Simulation summary

LAK on r²SCAN geometries run on InGaZnO₄ (amorphous, low density, 4.75 g/cm³), O atom (bonded to 2 In, 1 Ga and 1 Zn; 2.83 Å from the defect) at interstitial H (charge +1; as a hydroxyl; nearest metals Zn at 2.5 Å, In at 2.6 Å, Ga at 2.6 Å, Zn at 2.6 Å and Zn at 2.8 Å) (remark: such values missed their lab check; a learned potential made the glass; includes a lasting rearrangement of the glass) finished: electric quadrupole coupling constant C_Q of the O-17 nucleus = 3.05 MHz
a collision-limit estimate on r²SCAN-D4//PBE0-D3(BJ) run on gas-phase reaction CrO2 → CrO + O (remark: not checked against measurements) finished: upper bound on log10(k∞/s⁻¹) at 200 °C = -41.9, upper bound on log10(k∞/s⁻¹) at 300 °C = -31.7, upper bound on log10(k∞/s⁻¹) at 400 °C = -24.5
ωB97X-D3(BJ) run on the reactant complex of the gas-phase insertion NbBr5 + SiH2 → Nb(SiH2Br)Br4, singlet finished: ΔS with respect to the free reactants at 298 K and 1 bar = -150.9 J/(mol K), Nb–H bond length (additional bond between the reactants) = 1.92 angstrom, Nb-H MBO (additional reactant–reactant bond) = 0.44, overall charge on the first reactant's atoms by Hirshfeld (stockholder) partitioning = 0.09 e
B3LYP-D4/C-PCM run on first saddle point along the reaction coordinate for Si–O cleavage by HF₂⁻ in water (SiO₂ modeled as a Si(OSiH₃)₃-OSiH₃ cluster), 3 further explicit waters, etchant at 1 mol/L, associative path; at this point: Si-F forms finished: d(Si–O) for the bond to the leaving group = 1.638 angstrom, magnitude of the imaginary vibrational frequency = 130 cm^-1, bond-forming Si–F distance = 2.233 angstrom, angle between the forming bond and the leaving-group bond = 80 °